Simulation summary

P42/mnm MoO2(100) on C2221 Y3TaO7(110) was studied in r2SCAN+rVV10, where its shortest distance across equals 1.85 Å and its interface dipole equals 2.13 eV.

I4/mmm Bi2O2Se(101) on a Fm-3m CaF2(111) substrate was studied in r2SCAN+rVV10, where its work of separation equals 0.252 J/m², its shortest distance across equals 2.69 Å and its interface dipole equals 0.156 eV.

Within r2SCAN+rVV10 with HSE06 band edges, Fd-3m ZnRh2O4(100) covered by P4/mmm CoPt(001) (remark: this method failed a lab check: a barrier's change between two metals on one substrate) is found to have an electron barrier of 1.51 eV and a hole barrier of 1.43 eV.

ScCrC2 in P6_3/mmc was studied in r2SCAN+rVV10, where its volume equals 10.3 Å³ per atom.

a Fd-3m MgAl2O4(100)/P4_2/nmc ZrO2(001) stack was studied in r2SCAN+rVV10 with HSE06 band edges, where its valence offset (film less substrate) equals -0.943 eV and its conduction offset (film less substrate) equals 0.635 eV.

Fm-3m Co2FeAl(111) on an I4/mmm WSi2(110) substrate was studied in r2SCAN+rVV10, where its work of separation equals 4.51 J/m², its shortest distance across equals 2.19 Å and its contact potential equals -0.345 eV.

Fm-3m Pd(110) on P-62m CaP(10-10) was studied in r2SCAN+rVV10, where its shortest distance across equals 2.29 Å and its interface dipole equals 2.00 eV.

Within r2SCAN+rVV10, Fm-3m Pt(110) on a Fm-3m Li2S(111) substrate (remark: this method failed a lab check: work of separation) is found to have a work of separation of 1.33 J/m².

R-3m MgAl2Se4(0001) on Pnma YAlO3(110) was studied in r2SCAN+rVV10, where its work of separation equals 0.322 J/m², its shortest distance across equals 3.04 Å and its interface dipole equals -0.171 eV.

the interface between AgMg(110) and rock salt-structured TaC(001) was studied in r2SCAN+rVV10, where its work of separation equals 1.64 J/m², its work of adhesion (at most twice the metal's surface energy) equals 1.64 J/m², its contact angle equals 59.7 degrees and its spacing equals 2.51 Å.

P6_3/mmc Ta2GaC(0001) on a P6_3mc CdS(0001)A substrate was studied in r2SCAN+rVV10 (remark: this method failed a lab check: work of separation), where its work of separation equals 2.44 J/m².

Cmcm TiSi2(010) on a Fm-3m Na2Se(110) substrate, coincidence cell 2 was studied in r2SCAN+rVV10, where its shortest distance across equals 2.44 Å and its interface dipole equals 1.60 eV.

Within r2SCAN+rVV10 with HSE06 band edges, I41/a ZrGeO4(001) on Pmc21 AlInN2(010) [wurtzite (10-10)] is found to have a valence offset (film less substrate) of -2.35 eV and a conduction offset (film less substrate) of 0.956 eV.

the interface between Pb(111) and X1 oxyorthosilicate-structured La2SiO5(100) was studied in r2SCAN+rVV10 (remark: this method failed a lab check: a work of adhesion's change between two substrates), where its work of separation equals 0.610 J/m², its work of adhesion (at most twice the metal's surface energy) equals 0.605 J/m² and its contact angle equals 72.5 degrees.

P4/nmm TaMoN(001) on Fm-3m Au(100) was studied in r2SCAN+rVV10, where its work of separation equals 1.81 J/m², its shortest distance across equals 2.49 Å and its contact potential equals -2.38 eV.

Within HSE06+SOC, Zn0.625Mg0.375Se0.5Te0.5/CdS0.875Se0.125 on InP(001) is found to have an electron barrier from the first layer into the second of -1.13 eV, a hole barrier from the first layer into the second of 0.856 eV, a theoretical first layer's gap of 2.24 eV and a theoretical second layer's gap of 1.97 eV.